Ge2 Si1 (Cm, monoclinic), neutral vacancy on the Ge sublattice (VGe) (site 4 of 8), in the germanium-rich limit, using a cell of 72 atoms | r²SCAN+rVV10 (remark: doubtful) | formation energy: 2.9 eV